Computed values

With RPBE//rev-vdW-DF2, we obtain for the reaction H2* → 2 H* on Ir(211) precovered with 2.2 MeCp per nm² (lateral cell area: 1.82 nm²) (remark: the barrier may be too high, as the path starts above the reactants' lowest state; the saddle is mainly another motion than the bond's breaking) a reverse barrier height, E_b,rev, from products at infinite separation on the surface of 1.41 eV and an apparent activation energy relative to the gas-phase reactant of 0.87 eV.

Calculations on the reaction H2* → 2 H* on Ru(10-15) precovered with 1.2 cymene per nm² (1.69 nm² cell, cymene: p-cymene) with RPBE//rev-vdW-DF2 yield a reverse barrier height, E_b,rev, from products at infinite separation on the surface of 1.07 eV and an apparent activation energy relative to the gas-phase reactant of -0.41 eV.